Calculated properties

Compound & Method & Result \\
\hline
cubic thallium hexachloroplatinate (100)/monoclinic zinc tungstate (010) stack & r2SCAN+rVV10 & work of separation per unit area 0.278 J m⁻²; shortest interatomic distance across the interface 2.77 Å; interface dipole potential step ΔV -0.341 eV \\
Sb(0001) on WC-ended W2C(110) (ζ-Fe2N structure) & r2SCAN+rVV10 & interface separation energy 1.46 J m⁻²; wetting angle 0 degrees; interlayer distance at the interface 2.23 Å \\